Computed values

With r2SCAN+rVV10, we obtain for NiRh7Pd2 in C2 a density of states within about 0.4 eV of the Fermi energy of 1.388 states/eV per atom, a spin polarisation of the electronic states near the Fermi level of -3.05 % and a max. atomic spin moment m_s of 1.012 μ_B.

With GGA-PBEsol, we obtain for the TiCo (001) surface in Cmcm (6.0 Å thick) a surface energy of 2.50 J m⁻².

Calculations on Ga4BAs5 in R3m with HSE yield a calculated largest spacing between adjacent energy levels near the Fermi level of 0.678 eV and a calculated electronic gap between occupied and empty levels of 0.678 eV.

With r2SCAN+rVV10, we obtain for Sc4Al3N7 in Cm a calculated largest spacing between adjacent energy levels near the Fermi level of 0.939 eV and a calculated electronic gap between occupied and empty levels of 0.939 eV.

With SevenNet-0 (machine-learned potential), we obtain for a neutral Sn vacancy defect in LuPdSn in P31m (27-atom cell, chemical potentials of the pure elements) (remark: doubtful: it relaxed to a cell whose proportions differ from the given one's by over 8%) an E_f of 1.69 eV.

With r²SCAN, we obtain for a neutral Cl vacancy defect in CsClF2 in Pnnm (supercell of 32 atoms) a net spin magnetic moment per cell of 1 μ_B and a max. atomic spin moment m_s of 0.322 μ_B.

Calculations on the MnFe2Ga (010) surface in Immm (10.0 Å thick) with GGA-PBEsol yield a surface energy of 2.25 J m⁻².

With r2SCAN+SOC, we obtain for substitutional P on the N site (site 2 of 4) in Ca4TiN4 in P-1 (substituted fraction x = 1/16) a calculated largest spacing between adjacent energy levels near the Fermi level of 1.844 eV and a calculated electronic gap between occupied and empty levels of 1.844 eV.

With DFT-LDA, we obtain for the Rb2CaBr4 (001) surface in C2/m (8.1 Å thick) an IP of 5.78 eV.

Calculations on neutral Sn on the Zr site in ZrCuSn in P31m (27-atom cell, chemical potentials of the pure elements) with r2SCAN+SOC (remark: doubtful: it includes the strain energy of another functional's geometry) yield an E_f of 2.02 eV.

Calculations on substitutional Al on the Zn site in Zn4SnGeO8 in I-4m2 (substituted fraction x = 1/8) with HSE (remark: doubtful: it includes the strain energy of another functional's geometry) yield a substitution energy of -2.42 eV.

Calculations on Be3HgTe3S in R3m with DFT-LDA (remark: doubtful: it includes the strain energy of another functional's geometry) yield a formation energy referenced to the P-43m phases of Be3HgTe4 and Be3HgS4 of 48.84 meV/atom.

Calculations on Mo3GeSi5 in Imm2 with r2SCAN+SOC yield a volume of 13.6 Å3/atom.

Calculations on the LiBeN (001) surface in P21/c (9.4 Å thick) with PBEsol+D3(BJ) yield an electron affinity of 3.45 eV.

Calculations on the Bi3AsS3 (010) surface in P21/m (4.1 Å thick) with HISS yield a calculated bandgap of 1.63 eV.

Calculations on a (100)-oriented film of LaCoNiP2 (approximately 8 Å thick, with Sc on the outermost La sites) with GGA-PBEsol yield a density of states within about 0.2 eV of the Fermi energy of 0.603 states/eV per atom.